LiRhSiO4 (space group Imma), compare: mixture
functional: PBEsol
electronic band gap from the PBE functional revised for solids (PBEsol): 1.57 eV

ZrTa2B6 (space group P63/mmc), compare: mixture
functional: PBEsol
electronic band gap from the PBE functional revised for solids (PBEsol): 0.00 eV